DFT results

[r2SCAN meta-GGA] Au3Ag2 (P4/m): interband contribution to ε2 at 3 eV = 7.6, interband contribution to ε2 at 5 eV = 4.4
[r2SCAN+rVV10] La5YSe6 (C2/m): interband contribution to ε2 at 0.5 eV = 14, interband contribution to ε2 at 0.75 eV = 5.3, interband contribution to ε2 at 1 eV = 2.8, interband contribution to ε2 at 1.25 eV = 2.2, interband contribution to ε2 at 1.5 eV = 2.3, interband contribution to ε2 at 2 eV = 2.4